DFT-r2SCAN gives the 193Ir Mössbauer spectrum of K3LuIr2O9 (P63/mmc) an isomer shift against Ir metal (Ir) of 0.83 mm/s. DFT-r2SCAN gives Pd8Si2P (C2/m) an elastic constant (C44) of 65.2 GPa, an elastic constant (C55) of 35.9 GPa, an elastic constant (C66) of 49.7 GPa, an elastic constant (C15) of -22.9 GPa, an elastic constant (C25) of 16.0 GPa and an elastic constant (C35) of -0.4 GPa. r²SCAN + spin-orbit coupling predicts that PaAcSr2N4 (P2/m) has a r2SCAN gap with the coupling of 0.64 eV. r²SCAN shifted to the HSE06 gap gives ordered Rb0.25K0.5Li0.25H (Cmcm) a refractive index at long wavelengths of 1.60, an electronic permittivity of 2.55, a refractive index at 589 nm of 1.64, a birefringence at long wavelengths of 0.012, a birefringence at 589 nm of 0.012 and a Abbe number of 19. r²SCAN+rVV10 shifted to the HSE06 gap predicts that SnBaNa2Te4 (I-42m) has a refractive index at long wavelengths of 2.69, an electronic permittivity of 7.25, a refractive index at 589 nm of 3.18, a birefringence at long wavelengths of 0.049, a birefringence at 589 nm of 0.137 and an onset of direct absorption at 1 per μm of 2.01 eV. r²SCAN+rVV10 gives C12H36Cl3CrO6S6 (R-3) a volume of 10.2 Å³ per atom. r²SCAN+U gives Ba3Cr2O7 (P-1) a mean Bader basin volume (Ba) of 21.8 Å³, a mean Bader basin volume (Cr) of 7.0 Å³ and a mean Bader basin volume (O) of 12.3 Å³. DFT-r2SCAN gives Rh3Co3CaAs4 (P-6m2) (remark: metallic, and in good metals electrons carry most of the heat) a bulk over shear modulus of 2.12, a longitudinal sound speed of 5.51 km/s, a transverse sound speed of 2.96 km/s, a mean sound speed of 3.31 km/s, a Debye temperature of 403 K and a minimum lattice thermal conductivity of 1.1 W/(m K). r²SCAN+U shifted to the HSE06 gap predicts that ZnNiTiO4 (P4122) has an onset of direct absorption at 1 per μm of 4.06 eV, a calculated onset above band gap of 0.19 eV, an onset of direct absorption at 10 per μm of 4.45 eV, a direct absorption at 589 nm of 0.00 per μm and an efficiency of an ideal solar cell 0.5 μm thick by direct absorption of 0.0 %. DFT-r2SCAN gives CrV3Ti2 (R-3m) a quadrupole coupling size (V) of 0.470 MHz, a highest NQR line (V) of 0.096 MHz, a field gradient Vzz (Cr) of 2.37 ×10²¹ V/m², a field gradient's asymmetry (Cr) of 0.00, a quadrupole coupling size (Cr) of 8.60 MHz and a highest NQR line (Cr) of 4.30 MHz. r²SCAN+rVV10 gives C12H10MnN4O10 (C2/c) a field gradient Vzz (Mn) of 1.65 ×10²¹ V/m², a field gradient's asymmetry (Mn) of 0.54, a quadrupole coupling size (Mn) of 13.2 MHz and a highest NQR line (Mn) of 3.76 MHz. DFT-r2SCAN gives Mo2WNb (P4/mmm) a states at the Fermi level per eV per atom of its element (Nb 4d) of 0.25, a states at the Fermi level per eV per atom of its element (W 5d) of 0.26 and a states at the Fermi level per eV per atom of its element (Mo 4d) of 0.43. DFT-r2SCAN predicts that Al2InMgBa (Imm2) has a mean Bader charge (Ba) of 1.18 e, a mean Bader charge (Mg) of 1.38 e, a mean Bader charge (In) of -1.51 e and a mean Bader charge (Al) of -0.53 e. r²SCAN+U+rVV10 gives Cs2GaVBr6 (Fm-3m) a distance to the next valence band of its spin of 0.46 eV. DFT-r2SCAN gives TaTiGe (P-62m) (remark: metallic, and in good metals electrons carry most of the heat) a bulk over shear modulus of 2.03, a longitudinal sound speed of 5.39 km/s, a transverse sound speed of 2.94 km/s, a mean sound speed of 3.28 km/s, a Debye temperature of 385 K and a minimum lattice thermal conductivity of 0.98 W/(m K). DFT-r2SCAN predicts that Pd2RhSc3 (P4/mmm) has a bulk modulus of 130 GPa. r²SCAN+rVV10 predicts that Sc2BiTl3Se6 (C2/m) has a calculated least direct gap of 1.48 eV and a calculated band gap with spin-orbit coupling of 0.29 eV. DFT-r2SCAN gives CuAmF6 (Fm-3m) a mean electron mass of 2.30 electron masses. DFT-r2SCAN predicts that Ca2PoF2 (I4/mmm) has a distance to the next valence band of 1.87 eV. r²SCAN+rVV10 predicts that AlY3Te (C2/m) has a plasma frequency of 1.69 eV, a rms Fermi velocity of 2.63 ×10⁵ m/s, a resistivity times mean free path of 46.9 ×10⁻¹⁶ Ω m², a lowest plasma frequency of 1.00 eV, a highest plasma frequency of 2.53 eV and a resistivity times mean free path along best axis of 21.6 ×10⁻¹⁶ Ω m². DFT-r2SCAN predicts that SnGaAg2 (P4/mmm) has an energy of formation of 0.13 eV per atom. DFT-r2SCAN predicts that NpTlNaF6 (P-31c) has an energy above hull of 64 meV/atom, a cohesive energy of 4.71 eV/atom, a density of 5.33 g/cm³ and a formation energy with spin-orbit coupling of -3.270 eV/atom. DFT-r2SCAN predicts that γ2′-CdAu has a mean Bader charge (Au) of -0.55 e and a mean Bader charge (Cd) of 0.55 e. DFT-r2SCAN predicts that Ti2CoNi (P4/mmm) has a permittivity at 633 nm (ε1) of 4.4 and a permittivity at 633 nm (ε2) of 14. DFT-r2SCAN predicts that Ga2AgLa (Pnma) has a resistivity times mean free path along worst axis of 185 ×10⁻¹⁶ Ω m². r²SCAN+rVV10 gives La4SbSe2S (Imma) a nearest neighbours (La–S) of 3.01 Å, a nearest neighbours (La–Se) of 3.02 Å and a nearest neighbours (La–Sb) of 3.14 Å. r²SCAN+U predicts that CrCm2SbO7 (Imma) has a site moments (Cr) of 2.51 μB. r²SCAN shifted to the HSE06 gap predicts that Rb2Mg(H2P2O7)2·2H2O (P-1) has an onset of direct absorption at 1 per μm of 8.20 eV, a calculated onset above band gap of 0.91 eV, an onset of direct absorption at 10 per μm of 9.18 eV, a direct absorption at 589 nm of 0.00 per μm and an efficiency of an ideal solar cell 0.5 μm thick by direct absorption of 0.0 %. DFT-r2SCAN gives TlMgPS4 (P21/m) a field gradient Vzz (Tl) of 6.88 ×10²¹ V/m², a field gradient's asymmetry (Tl) of 0.24, a field gradient Vzz (Mg) of -1.16 ×10²¹ V/m², a field gradient's asymmetry (Mg) of 0.77, a quadrupole coupling size (Mg) of 5.57 MHz and a highest NQR line (Mg) of 1.53 MHz. r²SCAN+U+rVV10 shifted to the HSE06 gap gives Co(SO4)2 (C2/m) a refractive index at 589 nm (along b) of 1.77, a refractive index at 589 nm (at 32° from a) of 2.47 and a refractive index at 589 nm (at 41° from c) of 3.65. DFT-r2SCAN gives Nb3W2Mo3 (Immm) a resistivity times mean free path along worst axis of 9.24 ×10⁻¹⁶ Ω m². DFT-r2SCAN predicts that MnMg2LaH8 (P-3m1) has an electron density of states mass of 1.2 m_e, an effective density of conduction states at 300 K of 3.2e+19 per cm³, a distance to the next conduction band of 0.00 eV, a hole mass of 2.8 m_e, a hole density of states mass of 9.2 m_e and an effective density of valence states at 300 K of 7e+20 per cm³.